{"compound": "reaction [As(HPO4)(OH)4]⁻(aq) + H3PO4(aq) ⇌ [As(H2PO4)2(OH)4]⁻(aq)", "system": "ligand, in any protonation state: phosphate", "method": "PBE0-D3(BJ)/SMD//B3LYP-D4 with no outer waters", "remark": "not checked against measurements, and ωB97M-V/SMD's mean absolute error on binding constants is 9.3 log units", "log10 of the equilibrium constant at 25 °C": 1.1}
{"compound": "aqueous-phase ligand exchange between [MoO(OH)3(H2O)] and C2H5NO2 yielding [MoO(C2H4NO2)(OH)2(H2O)] + H2O", "system": "ligand, in any protonation state: glycinate", "method": "ωB97M-V/C-PCM//B3LYP-D4 with no outer waters", "remark": "not checked against measurements, and ωB97M-V/SMD's mean absolute error on binding constants is 9.3 log units", "log10 of the equilibrium constant at 25 °C": 6.3}
{"compound": "the aqueous equilibrium [Mo(OH)4(H2O)2] + C2H5NO2 ⇌ [Mo(C2H4NO2)(OH)3(H2O)] + 2 H2O", "system": "ligand, in any protonation state: glycinate", "method": "PBE0-D3(BJ)/SMD//B3LYP-D4 with no outer waters", "remark": "not checked against measurements, and ωB97M-V/SMD's mean absolute error on binding constants is 9.3 log units", "log10 of the equilibrium constant at 25 °C": 9.5}
{"compound": "ligand-exchange equilibrium [Sb(OH)6]⁻ + C2H5NO2 ⇌ [Sb(C2H4NO2)(OH)5]⁻ + H2O in water", "system": "ligand, in any protonation state: glycinate", "method": "ωB97M-V/SMD//B3LYP-D4 with 12 explicit outer waters", "remark": "not checked against measurements, and ωB97M-V/SMD's mean absolute error on binding constants is 2.5 log units", "log10 of the equilibrium constant at 25 °C": -2.9, "standard Gibbs energy of reaction at 25 °C [kJ/mol]": 16.5}
{"compound": "reaction [AsO2(C2H3O2)(OH)]⁻(aq) + C2H4O2(aq) ⇌ [AsO(C2H3O2)2(OH)2]⁻(aq)", "system": "ligand, in any protonation state: acetate", "method": "ωB97M-V/SMD//B3LYP-D4 with 12 explicit outer waters plus a DLPNO-CCSD(T) correction found without them", "remark": "not checked against measurements, and ωB97M-V/SMD's mean absolute error on binding constants is 2.5 log units; a species may have a lower form", "log10 of the equilibrium constant at 25 °C": -7.0}
{"compound": "ligand-exchange equilibrium [Ta(C2H3O2)(OH)5]⁻ + C2H4O2 ⇌ [TaO(C2H3O2)2(OH)2(H2O)]⁻ + H2O in water", "system": "ligand, in any protonation state: acetate", "method": "r2SCAN-D4/SMD//B3LYP-D4 with no outer waters", "remark": "not checked against measurements, and ωB97M-V/SMD's mean absolute error on binding constants is 9.3 log units", "log10 of the equilibrium constant at 25 °C": 2.5}
{"compound": "aqueous-phase ligand exchange between [Pt(NH3)(OH)4(H2O)] and NH3 yielding [Pt(NH3)2(OH)4] + H2O", "method": "r2SCAN-D4/SMD//B3LYP-D4 with no outer waters", "remark": "not checked against measurements, and ωB97M-V/SMD's mean absolute error on binding constants is 9.3 log units", "log10 of the equilibrium constant at 25 °C": 12.6}
{"compound": "equilibrium in water between reactants [VO(H3SiO4)(OH)(H2O)3]⁺ + H4SiO4 and products [VO(H3SiO4)2(H2O)3]⁺ + H2O", "system": "ligand, in any protonation state: silicate", "method": "r2SCAN-D4/SMD//B3LYP-D4 with 12 explicit outer waters", "remark": "not checked against measurements, and ωB97M-V/SMD's mean absolute error on binding constants is 2.5 log units", "log10 of the equilibrium constant at 25 °C": 0.1}